Simulation summary

Q: What does transition-state theory on r2SCAN+rVV10 give for the reaction N-H* + MoCl5 → N-MoCl4* + HCl at a full inhibitor layer of benzenethiol (bound by PhSH + NH2* → C6H5S* + NH3; 3.4 per nm²) on amorphous Si3N4 with 4.3 NH2 and 4.3 NH per nm² (1.16 nm² cell, gas at 10 Pa) (remark: not checked against measurements; its edge-sharing tetrahedra may be unusually reactive; one patch of a glass that a learned potential made; the slab has a lower form; with estimated vibrations)?
A: The log10 of the net rate per site in s⁻¹, ignoring competing reactions (250 °C) is -22.6, the log10 of the net rate per site in s⁻¹, ignoring competing reactions (400 °C) is -18.1 and the log10 of the net rate per site in s⁻¹, ignoring competing reactions (550 °C) is -15.1.

Task: estimate the transition-state theory on rev-vdW-DF2//r2SCAN+rVV10 result for the reaction O-H* + SiH2(NEt2)2 → O-SiH2(NEt2)* + HNEt2 (SiH2(NEt2)2 = bis(diethylamino)silane) on methylated a-SiO₂ representing SiOCH, with surface densities of 2.8 nm⁻² for Si-CH₃ and 1.4 nm⁻² for OH (surface cell area 1.45 nm², p = 10 Pa) (remark: this method missed its lab check on sticking probabilities; a higher saddle may lie on the way; one patch of a glass that a learned potential made; the slab may have a lower form).
Answer: log10 of the net rate per site in s⁻¹, ignoring competing reactions (150 °C) 1.7, log10 of the net rate per site in s⁻¹, ignoring competing reactions (250 °C) 0.7, log10 of the net rate per site in s⁻¹, ignoring competing reactions (350 °C) 0.0 and log10 of the net rate per site in s⁻¹, ignoring competing reactions (450 °C) -0.4

Task: estimate the transition-state theory on r2SCAN+rVV10 result for the reaction AlMe3 → AlMe2* + Me* (AlMe3 = trimethylaluminium) at a full inhibitor layer of aniline (bound by aniline → C6H6N* + ½ H2; 2.0 per nm²), less one molecule per cell, on bare W(110) surface (surface cell area 1.48 nm², p = 10 Pa) (remark: not checked against measurements; with estimated vibrations).
Answer: log10 of the net rate per site in s⁻¹, ignoring competing reactions (150 °C) 4.5, log10 of the net rate per site in s⁻¹, ignoring competing reactions (250 °C) 4.4 and log10 of the net rate per site in s⁻¹, ignoring competing reactions (350 °C) 4.1

Q: What does transition-state theory on rev-vdW-DF2//r2SCAN+rVV10 give for the reaction Hf(MeCp)2Me(OMe) → Hf(MeCp)2(OMe)* + Me* (Hf(MeCp)2Me(OMe) = methoxo(methyl)bis(methylcyclopentadienyl)hafnium) at a full inhibitor layer of butanethiol (bound by BuSH → C4H9S* + ½ H2; 5.7 per nm²) on bare Ru(0001) surface (surface cell area 1.57 nm², p = 10 Pa) (remark: not checked against measurements; a surface atom is drawn up, over an unknown barrier; from a constrained structure, not a true saddle; the final products' energy is unknown; the inhibitors move aside, over an unknown barrier; with estimated vibrations)?
A: The log10 of the net rate per site in s⁻¹, ignoring competing reactions (150 °C) is -79.0, the log10 of the net rate per site in s⁻¹, ignoring competing reactions (250 °C) is -64.8 and the log10 of the net rate per site in s⁻¹, ignoring competing reactions (350 °C) is -55.1.

Q: What does transition-state theory on HSE06-D3(BJ)//r2SCAN+rVV10 give for the reaction MoCl5 → MoCl4* + Cl* at a full inhibitor layer of dichlorodimethylsilane (bound by SiMe2Cl2 + H* → SiC2H6Cl* + HCl; 3.6 per nm²) on a-Al₂O₃ (7.2 OH/nm²) (surface cell area 1.11 nm², p = 10 Pa) (remark: not checked against measurements; a surface atom is drawn up, over an unknown barrier; an inhibitor lifts off the surface, over an unknown barrier; from a constrained structure, not a true saddle; includes a rearrangement of the surface; one patch of a glass that a learned potential made; other bonds change too; the final products' energy is unknown; the slab has a lower form; the top may be a constrained point on the way into the layer; with estimated vibrations)?
A: The log10 of the net rate per site in s⁻¹, ignoring competing reactions (250 °C) is -33.6, the log10 of the net rate per site in s⁻¹, ignoring competing reactions (400 °C) is -26.7 and the log10 of the net rate per site in s⁻¹, ignoring competing reactions (550 °C) is -22.2.

Task: estimate the transition-state theory on r2SCAN+rVV10 result for the reaction [C2H3O2]* + HfCp2Me2 → Me* + [C2H3O2]Hf(C5H5)2Me* (HfCp2Me2 = bis(cyclopentadienyl)dimethylhafnium) at a full inhibitor layer of acetic acid (bound by AcOH + OH* → C2H3O2* + H2O; 6.7 per nm²), less one molecule per cell, on a-HfO₂ (6.7 OH/nm²) (surface cell area 1.19 nm², p = 10 Pa) (remark: not checked against measurements; an unconfirmed saddle; one patch of a glass that a learned potential made; the product can fall back, so it assumes a further step that takes 1 s; with estimated vibrations).
Answer: log10 of the net rate per site in s⁻¹, ignoring competing reactions (150 °C) -22.5, log10 of the net rate per site in s⁻¹, ignoring competing reactions (250 °C) -21.1 and log10 of the net rate per site in s⁻¹, ignoring competing reactions (350 °C) -20.2